reaction SiCl2* → SiCl* + Cl* on Ni/Si-terminated NiSi(111) precovered with 3.5 Cl per nm², slab area 1.16 × 10⁻¹⁴ cm² per cell by rev-vdW-DF2 (remark: not checked against measurements) => energy of reaction with all species adsorbed separately -0.57 eV
elementary step cyclo[C(CHCH<sub>3</sub>)CHCHCHCH]* → cyclo[C(CHCH<sub>2</sub>)CHCHCHCH]* + H* on the Ir(111) surface by optB88-vdW//rev-vdW-DF2 (remark: not checked against measurements) => energy of reaction with all species adsorbed separately -0.03 eV
bare W(110), reaction HfCl4 → HfCl3* + Cl* at a full inhibitor layer of hexanethiol (bound by HexSH → C6H13S* + ½ H2; 6.1 per nm²), less one molecule per cell,, 1.48 nm² cell by rev-vdW-DF2//r2SCAN+rVV10 (remark: not checked against measurements; the inhibitors move aside, over an unknown barrier; the reference layer relaxed to a lower form) => final-state energy with products adsorbed, relative to reactants at infinite separation -0.51 eV
fluorinated α-Al<sub>2</sub>O<sub>3</sub>(0001) with 15.3 F/nm², ligand transfer F* + SiCl4 → Cl* + SiFCl3, which hands Cl to a top Al atom (originally bonded to 3 O and 3 F; already with 1 Cl in place of as many F), periodic surface cell, 1.37 nm² in area by rev-vdW-DF2//r2SCAN+rVV10 (remark: not checked against measurements; a surface atom is also pulled from its site) => reaction energy from the separated reactants to the adsorbed products, before desorption 1.30 eV
the reaction C2H5* → CH3CH* + H* on Si-terminated NiSi2(111) by RPBE//rev-vdW-DF2 (remark: not checked against measurements) => energy of reaction with all species adsorbed separately 1.16 eV
reaction RuF5* + AlCl3* → AlCl3F* + RuF4* on the Al-terminated RuAl(100) surface by rev-vdW-DF2 (remark: this method puts whole depositions too far uphill) => energy of reaction with all species adsorbed separately -2.20 eV
the reaction Al(CH3CH(CH2)CH3)3Cl* → Al(CH3CH(CH2)CH3)3* + Cl* on Al/Ni-terminated NiAl(110) by optB88-vdW//rev-vdW-DF2 (remark: this method puts whole depositions too far uphill) => energy of reaction with all species adsorbed separately 0.09 eV
clean TiN(100), reaction SiH2I2 → SiH2I* + I* at a full inhibitor layer of butanethiol (bound by BuSH → C4H9S* + ½ H2; 5.6 per nm²), less one molecule per cell,, 1.78 nm² of surface per supercell by r2SCAN+rVV10 (remark: not checked against measurements; the reference layer relaxed to a lower form) => final-state energy with products adsorbed, relative to reactants at infinite separation -0.61 eV
surface dissociation step C<sub>2</sub>H<sub>6</sub>* + * → C<sub>2</sub>H<sub>5</sub>* + H* on Al/Rh-terminated RhAl(110) by optB88-vdW//rev-vdW-DF2 (remark: not checked against measurements) => energy of reaction with all species adsorbed separately 0.40 eV
the reaction CHOH* → COH* + H* on Mo(111) by r2SCAN+rVV10//rev-vdW-DF2 (remark: not checked against measurements) => energy of reaction with all species adsorbed separately -0.60 eV
H-passivated Si(110) with a single H bonded to every outermost Si atom, reaction Si-H* + SiCl4 → Si-Cl* + SiHCl3, 1.25 nm² of surface per supercell by ωB97M-V//r2SCAN+rVV10 with a CCSD(T) cluster correction (remark: not checked against measurements) => final-state energy with products adsorbed, relative to reactants at infinite separation -0.43 eV, overall energy change of reaction from isolated reactants to isolated products -0.08 eV, energy of desorption of the volatile product 0.35 eV
F-terminated amorphous HfO<sub>2</sub> (6.7 F nm⁻²), reaction SiMe3(NMe2) → SiMe3* + NMe2* (SiMe3(NMe2) = (dimethylamino)trimethylsilane), 1.19 nm² of surface per supercell by rev-vdW-DF2//r2SCAN+rVV10 (remark: not checked against measurements; one patch of a glass that a learned potential made; the slab has a lower form) => final-state energy with products adsorbed, relative to reactants at infinite separation -0.96 eV